With transition-state theory on optB88-vdW//r2SCAN+rVV10, we obtain for the reaction Mo(cht)(CO)3 → Mo(cht)(CO)2* + CO* (Mo(cht)(CO)3 = tricarbonyl(cycloheptatriene)molybdenum) at a full inhibitor layer of acetic acid (bound by AcOH → C2H3O* + O* + ½ H2; 3.9 per nm²) on pristine Mo(110) (lateral cell area 1.54 nm², under 10 Pa of gas) (remark: not checked against measurements; a spectator ligand has slipped on or left its metal; a structure isn't fully relaxed; from a constrained structure, not a true saddle; the top may be a constrained point on the way into the layer; with estimated vibrations) a log10 of the reverse rate constant in s⁻¹ (250 °C) of 2.7.